Within HSE06's gap, shifted by Allen-Heine-Cardona theory (r²SCAN) and a learned potential's expansion (of a structure that only it relaxed), KNaS$_{2}$ (P6$_{3}$/mmc, #194) is found to have a renormalized bandgap at 300 K with phonons from r²SCAN of 1.96 eV.